Simulation summary

- AlIrV₆ (space group No. 200), neutral hydrogen interstitial defect, 32-atom host supercell, chemical potentials taken from the elemental phases: WC (remark: doubtful: it includes the strain energy of another functional's geometry) defect formation energy -0.18 eV
- MgPb2S2Se (space group P3m1), neutral S vacancy (next to 6 Pb), 24-atom cell, from the pure elements: BLYP (remark: doubtful: it includes the strain energy of another functional's geometry) defect formation energy 1.68 eV
- WTi₂Si₂ (space group No. 127), neutral vacant silicon site, 30-atom host supercell, chemical potentials taken from the elemental phases: r2SCAN defect formation energy 3.17 eV
- Al3PSb2 (space group Pm), neutral O interstitial, 48-atom cell, from the pure elements: HSE06 (remark: doubtful: it includes the strain energy of another functional's geometry) defect formation energy -2.70 eV
- AlSc₄YN₆ (space group No. 10), neutral aluminum antisite on the scandium site (site 2 of 2), 24-atom host supercell, chemical potentials taken from the elemental phases: PBEsol defect formation energy 2.28 eV
- AuZr₂C (space group No. 194), neutral vacant carbon site, 32-atom host supercell, chemical potentials taken from the elemental phases: HSE06 (remark: doubtful: it includes the strain energy of another functional's geometry) defect formation energy 2.39 eV
- PtTl₂Cl₅Br (space group No. 107), neutral vacant platinum site, 36-atom host supercell, chemical potentials taken from the elemental phases: r2SCAN defect formation energy 4.02 eV
- ordered Ge₀.₅Si₅.₅C (space group No. 8), neutral silicon antisite on the carbon site (site 2 of 2), 28-atom host supercell, chemical potentials taken from the elemental phases: MS-PBEl (remark: doubtful: it includes the strain energy of another functional's geometry) defect formation energy -0.93 eV
- SnPb₄Te₅ (space group No. 71), neutral vacant lead site (site 1 of 2), 30-atom host supercell, chemical potentials taken from the elemental phases: r²SCAN+SOC (remark: doubtful: it includes the strain energy of another functional's geometry) defect formation energy 1.46 eV
- silver gallium ditelluride (AgGaTe₂) (space group No. 160), neutral tellurium antisite on the gallium site, 28-atom host supercell, chemical potentials taken from the elemental phases: HSE06 (remark: doubtful: it includes the strain energy of another functional's geometry) defect formation energy 1.29 eV
- PdIrHfSc (space group No. 216), neutral hafnium antisite on the palladium site, 32-atom host supercell, chemical potentials taken from the elemental phases: r²SCAN+D3(BJ) defect formation energy 2.83 eV
- Ni6In2SnSb (space group Pmm2), neutral Ni vacancy (next to 2 In, 6 Ni, 2 Sb and 1 Sn), 30-atom cell, from the pure elements: PET-OMat-S (machine-learned potential) defect formation energy -0.27 eV